Computed values

| formula | symmetry | case | method | remark | result | measured |
|---|---|---|---|---|---|---|
| (1 1 0)-oriented cubic Rb3Bi surface | - | 6.3 Å thick film | HSE | - | surface energy 0.16 J/m² | - |
| (1 0 0)-oriented double perovskite Sr2FeReO6 surface | I4/m | 11.0 Å thick film | PET-OMat-S (machine-learned potential) | - | surface energy 0.89 J/m² | - |
| (1 1 0)-oriented HfTi3C2N2 surface | P4mm | 10.9 Å thick film | r2SCAN+SOC | - | density of states within about 0.2 eV of the Fermi level 0.268 states/eV per atom | - |
| (0 0 1)-oriented TaW3Mo8 surface | Immm | 9.4 Å thick film | r²SCAN | - | density of states within about 0.2 eV of the Fermi level 0.910 states/eV per atom | - |
| (10-10)-oriented NaTl2CrCl6 surface | P-3m1 | 6.0 Å thick film | r2SCAN+rVV10 | - | surface energy 0.17 J/m² | - |
| Co3NiO8 | R-3m | nanosheet, 1L | HSE | - | magnetic moment 0.25 μB per atom | - |
| marcasite-type RuN2 | - | point defect W_Ru, on 1 of 8 sublattice sites | PET-OMat-S (machine-learned potential) | - | substitution energy -0.57 eV | - |
| (0 1 0)-oriented Si surface | P2_1/m | 3.8 Å thick hydrogen-passivated film | N12-SX | - | calculated band gap 3.85 eV | bulk Si (adamantine, Fd-3m): band gap = 1.12 eV (300 K) |
| TaWMoSe6 | Cm | neutral Se vacancy (site 1 of 6), 27-atom cell | HSE | - | density of states within about 0.4 eV of the Fermi level 0.268 states/eV per atom | - |
| (0 1 0)-oriented Na2PtS2 surface | Immm | 13.2 Å thick film | rev-vdW-DF2 | - | ionization energy 4.81 eV | - |
| Ca2Pt3Cu | R-3m | neutral Cu-on-Ca antisite, 24-atom cell, from the pure elements | GGA-PBEsol | - | formation energy 2.33 eV | - |
| Ni8Si | I4/mmm | - | r²SCAN | - | density of states within about 0.4 eV of the Fermi level 0.961 states/eV per atom; spin polarisation near the Fermi level -56.20 %; largest spin moment on one atom 0.556 μB | - |
| ScTiCu4In2 | P4/mmm | neutral point defect Va_Sc, 32-atom cell, μi = μi(pure element) | SevenNet-l3i5 (machine-learned potential) | - | formation energy 2.33 eV | - |
| NbWS3Te | Pmm2 | - | HISS | - | density of states within about 0.4 eV of the Fermi level 0.252 states/eV per atom | - |
| half-Heusler TaIrGe | - | point defect Ru_Ir, on 1 of 8 sublattice sites | HSE | doubtful: it includes the strain energy of another functional's geometry | substitution energy 1.63 eV | - |
| PdGaO2 | R-3m | (11-20) surface, 5.9 Å film | PBEsol+DMFT | - | largest lasting moment of a d shell in the paramagnet 0.330 μB; largest instantaneous moment of a d shell 0.937 μB | - |
| Ruddlesden–Popper Ba3Sn2O7 | - | vanadium incorporated on the Sn sublattice, on 1 of 4 sublattice sites | HSE | doubtful | calculated widest gap near the Fermi level 2.997 eV | - |
| Ca2PtNi3 | R-3m | point defect Sr_Ca, on 1 of 8 sublattice sites | MS-B86bl | doubtful: it includes the strain energy of another functional's geometry | substitution energy 0.67 eV | - |
| (1 0 0)-oriented BaRu2BP surface | I4mm | 8.0 Å thick film | GGA-PBEsol | - | surface energy 1.82 J/m² | - |
| Cd6ZnTe7 | R3m | neutral Te vacancy (site 7 of 7), 42-atom cell, from the pure elements | HSE | - | formation energy 2.97 eV | - |
| SrCaPtAu | F-43m | - | GGA-PBEsol | - | density of states within about 0.2 eV of the Fermi level 0.464 states/eV per atom; mean Fermi velocity 6.924 10⁵ m/s; shear modulus (Hill average) 23.13 GPa; Young's modulus (Hill average) 61.53 GPa; elastic constant C11 90.43 GPa; elastic constant C12 45.33 GPa | - |
| Mg2NiBr6 | C2/m | sheet, 2 layers | r2SCAN+rVV10 | - | electron effective mass 2.17 electron masses | - |
| BaPdGeSi2 | I4mm | neutral point defect Pd_Si, supercell of 45 atoms | r²SCAN | - | mean outward shift of the defect site's first shell of neighbours 0.083 Å; largest shift of a host atom 0.208 Å | - |
| (0 0 1)-oriented La8PdSn2 surface | C2/m | 6.4 Å thick film | GGA-PBEsol | - | density of states within about 0.2 eV of the Fermi level 1.269 states/eV per atom | - |
| NbSe2Br2 | C2/m | nanosheet, 2-layer-thick film | PET-OMAD-S+D3(BJ) (machine-learned potential) | - | cleavage energy 0.53 J/m² | - |
| TiSiO4 | P-42_1m | neutral point defect O_i, supercell of 48 atoms | r²SCAN | - | calculated widest gap near the Fermi level 2.246 eV; calculated gap between filled and empty levels 2.246 eV | - |
| Mn2NbGe | Ama2 | - | r²SCAN | doubtful: a missing or small moment may come from starting with too little spin, or none | density of states within about 0.4 eV of the Fermi level 0.825 states/eV per atom; shear modulus (Hill average) 98.39 GPa; Young's modulus (Hill average) 257.8 GPa; highest zone-centre vibration of the computed cell 302.1 cm⁻¹; energy of mixing from Mn3Ge and Nb3Ge in the Pm-3n structure 228.5 meV/atom | - |
| (1 1 0)-oriented K2HgTe2 surface | C2/m | 14.6 Å thick film | HSE | - | calculated band gap 2.45 eV | - |
| (0 0 1)-oriented TiGa2 surface | I4_1/amd | 12.1 Å thick film | OFR2 | doubtful: it includes the strain energy of another functional's geometry | surface energy 1.41 J/m² | - |
| (10-10)-oriented MgFe2 surface | P6_3/mmc | 4.1 Å thick film | HSE12 | - | work function 3.62 eV | - |
| MoPd2Au2 | P-3m1 | - | HSE | - | calculated band gap 0.00 eV | - |
| (1 0 0)-oriented BaRhIrSn2 surface | P4/nmm | 6.9 Å thick film | HSE | - | density of states within about 0.2 eV of the Fermi level 0.464 states/eV per atom | - |